Simulation summary

Task: estimate the HSE06 result for the (010) face of WZnCd₂O₆ [No. 14] (film thickness 11.0 Å).
Answer: surface energy σ 0.7 J/m2

Q: What does r²SCAN+rVV10 give for the (101̄0) face of CdPb₃S₂Se₂ [No. 166] (film thickness 6.0 Å)?
A: The surface energy σ is 0.6 J/m2.

Task: estimate the HSE06 result for the (010) face of Ge₂Bi₂Se₅ [No. 8] (film thickness 11.5 Å) (remark: doubtful: it includes the strain energy of another functional's geometry).
Answer: surface energy σ 0.1 J/m2

Q: What does MACE-MPA-0 (machine-learned potential) give for the (010) face of Pt₂Y₇Se₂ [No. 44] (film thickness 7.5 Å)?
A: The surface energy σ is 1.2 J/m2.

Q: What does HSE06 give for the (101̄0) face of W₃V₄Ti₂ [No. 164] (film thickness 11.3 Å) (remark: doubtful: it includes the strain energy of another functional's geometry)?
A: The surface energy σ is 3.0 J/m2.

Task: estimate the MACE-MPA-0 (machine-learned potential) result for the (001) face of Cu₈Fe [No. 139] (film thickness 7.1 Å) (remark: not the ground state).
Answer: surface energy σ 1.4 J/m2

Task: estimate the PBEsol result for the (110) face of Ag₄HfMg₅ [No. 123] (film thickness 8.9 Å).
Answer: surface energy σ 1.1 J/m2

Task: estimate the HSE06 result for the (001) face of ZnAu₈Hf₂ [No. 71] (film thickness 12.7 Å) (remark: doubtful: it includes the strain energy of another functional's geometry).
Answer: surface energy σ 1.4 J/m2

Q: What does r²SCAN+SOC give for the (010) face of Sc₃GeTe₂ [No. 15] (film thickness 6.0 Å) (remark: doubtful: it includes the strain energy of another functional's geometry)?
A: The surface energy σ is 1.4 J/m2.

Q: What does optB88-vdW give for the (010) face of IrY₂Si [No. 38] (film thickness 4.1 Å) (remark: doubtful: it includes the strain energy of another functional's geometry)?
A: The surface energy σ is 1.6 J/m2.

Q: What does SevenNet-l3i5 (machine-learned potential) give for the (100) face of IrV₂Te₆ [No. 12] (film thickness 9.6 Å)?
A: The surface energy σ is 0.3 J/m2.

Q: What does HISS give for the (101̄0) face of NiHf₂AsP [No. 194] (film thickness 9.8 Å) (remark: doubtful: it includes the strain energy of another functional's geometry)?
A: The surface energy σ is 2.1 J/m2.

Q: What does r2SCAN give for the (110) face of Zn₂CuTa [No. 123] (film thickness 3.9 Å)?
A: The surface energy σ is 1.8 J/m2.

Q: What does r2SCAN give for the (112̄0) face of Ni₂Pt₂CoSi₄ [No. 156] (film thickness 7.8 Å)?
A: The surface energy σ is 1.6 J/m2.

Q: What does HISS give for the (112̄0) face of Sc₂TeSe [No. 187] (film thickness 3.9 Å) (remark: doubtful: it includes the strain energy of another functional's geometry)?
A: The surface energy σ is 0.5 J/m2.

Q: What does r²SCAN+SOC give for the (100) face of GaIn₂Mg₅ [No. 139] (film thickness 11.1 Å) (remark: doubtful: it includes the strain energy of another functional's geometry)?
A: The surface energy σ is 0.7 J/m2.